DFT results

Crystal, System, Functional, Remark, Result
amorphous SiO2 with 4.1 OH per nm², "Cl atom (bonded to Ta; Cl-Ta 2.26 Å) of intact adsorbed TaCl5, coverage 0.69 per nm²", PBEsol ΔSCF on r2SCAN+rVV10 geometries, "its lab check passed, but had no case like this; one small patch, and a learned potential made the glass; the surface is metastable, as it has a lower form", "core-level Cl 2p3/2 binding energy (from the vacuum level of the adsorbate-free surface, calibrated to one measured line) 205.01 eV"
clean Mo(110) surface, "Cl atom (bonded to Mo, and to Mo of the surface; one of 2 alike) of intact adsorbed MoCl5, coverage 0.89 per nm²", PBEsol ΔSCF on r2SCAN+rVV10 geometries, "its lab check passed, but had no case like this; may be in another magnetic state; at best metastable, as a reacted form is lower", "core-level Cl 2p3/2 binding energy (from the Fermi level, calibrated to one measured line) 198.71 eV"
"Si(100)-(2×1), with one H on each dimer atom", "Cl atom (in C3H7Cl2Si; bonded to Si; one of 2 alike) of the adsorbed product of the step Si-H* + Si(nPr)Cl3 → Si-Si(nPr)Cl2* + HCl, coverage 0.85 per nm²", PBEsol ΔSCF on r2SCAN+rVV10 geometries, "its lab check passed, but had no case like this; the product may have lower forms", "core-level Cl 2p3/2 binding energy (from the vacuum level of the adsorbate-free surface, calibrated to one measured line) 204.19 eV"
bare Ru(0001), "Cl atom (in Cl3W; bonded to W, and to Ru of the surface; one of 2 alike) of reacted WCl5 (split into Cl3W (on Ru) and 2 × Cl (on Ru)), coverage 0.99 per nm²", PBEsol ΔSCF on r2SCAN+rVV10 geometries, "its lab check passed, but had no case like this; other products may be lower", "core-level Cl 2p3/2 binding energy (from the Fermi level, calibrated to one measured line) 198.72 eV"
"aminated monoclinic HfO₂(001) (bridging NH₂: 3.8 nm⁻², bridging OH: 3.8 nm⁻²)", "Cl atom (in ClMoO2; bonded to Mo; accepting an H bond from N) of the adsorbed product of the step N-H* + MoO2Cl2 → N-MoO2Cl* + HCl, coverage 0.95 per nm²", r2SCAN ΔSCF on r2SCAN+rVV10 geometries, "its lab check passed, but had no case like this; the surface is metastable, as it has a lower form; the product may have lower forms", "core-level Cl 2p3/2 binding energy (from the vacuum level of the adsorbate-free surface, calibrated to one measured line) 202.95 eV"
(0001) face of beta-Si₃N₄ bearing 6.0 NH₂ and 6.0 NH species per square nanometre, "Cl atom (in Cl3H2NTa; bonded to Ta; one of 3 alike) of the adsorbed product of the step N-TaCl4* + NH3 → N-TaCl3(NH2)* + HCl (earlier: TaCl5 binds at N-H and loses Cl as HCl), coverage 0.67 per nm²", r2SCAN ΔSCF on r2SCAN+rVV10 geometries, "its lab check passed, but had no case like this; the product may have lower forms", "core-level Cl 2p3/2 binding energy (from the vacuum level of the adsorbate-free surface, calibrated to one measured line) 202.47 eV"
"uncovered, distorted (100) face of TaN in its cubic phase", "Cl atom (bonded to Mo, and to Ta of the surface; one of 2 alike) of intact adsorbed MoO2Cl2, coverage 0.65 per nm²", RPBE ΔSCF on r2SCAN+rVV10 geometries, "its lab check passed, but had no case like this; the thin slab distorts; the surface is metastable, as it has a lower form; the slab is probably too thin, so it may be 0.4 eV off", "core-level Cl 2p3/2 binding energy (from the Fermi level, calibrated to one measured line) 199.23 eV"
clean Ir(111) surface, "Cl atom (bonded to 3 Ir of the surface) of reacted Si2Cl6 (split into Cl2Si (on Ir), Cl3Si (on Ir) and Cl (on Ir)), coverage 0.98 per nm²", RPBE ΔSCF on r2SCAN+rVV10 geometries, "its lab check passed, but had no case like this; other products may be lower", "core-level Cl 2p3/2 binding energy (from the Fermi level, calibrated to one measured line) 198.78 eV"
non-crystalline InGaZnO₄ carrying 6.9 OH per nm² of surface, "Cl atom (in Cl4Ta; bonded to Ta) of reacted TaCl5 (split into Cl4Ta (on In and O) and Cl (on Ga)), coverage 0.86 per nm²", PBEsol ΔSCF on r2SCAN+rVV10 geometries, "its lab check passed, but had no case like this; one small patch, and a learned potential made the glass; the surface is metastable, as it has a lower form; other products may be lower", "core-level Cl 2p3/2 binding energy (from the vacuum level of the adsorbate-free surface, calibrated to one measured line) 202.97 eV"
bare RuAl(110), "Cl atom (bonded to Al) of intact adsorbed AlCl3, coverage 1.00 per nm²", RPBE ΔSCF on r2SCAN+rVV10 geometries, "its lab check passed, but had no case like this; at best metastable, as a reacted form is lower", "core-level Cl 2p3/2 binding energy (from the Fermi level, calibrated to one measured line) 198.55 eV"
amorphous Al2O3 with 7.2 OH per nm², "Cl atom (bonded to Si; accepting 2 H bonds from O) of intact adsorbed SiH2Cl2, coverage 0.90 per nm²", r2SCAN ΔSCF on r2SCAN+rVV10 geometries, "its lab check passed, but had no case like this; one small patch, and a learned potential made the glass; the surface is metastable, as it has a lower form; a bond of the surface opens", "core-level Cl 2p3/2 binding energy (from the vacuum level of the adsorbate-free surface, calibrated to one measured line) 203.55 eV"
Si(001) with an overlayer of SiO₂ (model 2), added Cl atom (unbonded; 0.7 Å into the amorphous SiO2 from the interface) at a regular Si-Si bond with added Cl (charge -1; 1.1 Å into the Si from the interface) in a stack, r2SCAN ΔSCF on HSE06 geometries, atoms' shifts narrowly missed their lab check; one small model of the interface; the passivant doesn't stay bonded at the defect, "core-level Cl 2p3/2 binding energy (from the valence band maximum of Si, calibrated to one measured line) 196.26 eV"
clean Cu(111) surface, "Cl atom (bonded to 3 Cu of the surface) of the adsorbed product of the step MoCl5 → MoCl4* + Cl*, coverage 1.14 per nm²", RPBE ΔSCF on r2SCAN+rVV10 geometries, "its lab check passed, but had no case like this; the product may have lower forms", "core-level Cl 2p3/2 binding energy (from the Fermi level, calibrated to one measured line) 198.35 eV"
bare NiAl (110) substrate, "Cl atom (bonded to Al and 2 Ni of the surface) of reacted MoOCl4 (split into Cl3MoO (on Al and Ni) and Cl (on Al and Ni)), coverage 1.08 per nm²", PBEsol ΔSCF on r2SCAN+rVV10 geometries, "its lab check passed, but had no case like this; other products may be lower", "core-level Cl 2p3/2 binding energy (from the Fermi level, calibrated to one measured line) 199.00 eV"